DFT results

With HISS, we obtain for Co2Ag2Ir3 (Cm) (+1.6% biaxial strain in the (001) plane, other dimensions held) a density of states N(E) averaged over approximately EF ± 0.2 eV of 0.266 states/eV per atom, an electron spin polarization in an energy window around EF of 17.61 % and a highest spin moment of any atom of 2.335 μ_B.
Calculations on Hf2NbSe3Te3 (P3m1) with MS-PBEl yield a density of states N(E) averaged over approximately EF ± 0.2 eV of 0.424 states/eV per atom.
With LDA (VWN), we obtain for Mo6 Ta2 W1 (C2/m, no. 12) a density of states N(E) averaged over approximately EF ± 0.2 eV of 0.514 states/eV per atom.
Calculations on Ir2 Li1 Sc4 (R-3m, no. 166) with HSE06 yield a density of states N(E) averaged over approximately EF ± 0.2 eV of 0.700 states/eV per atom, a G_Hill of 14.80 GPa, an E_VRH of 42.38 GPa, a C11 of 120.7 GPa, a C12 of 82.80 GPa and a C13 of 104.6 GPa.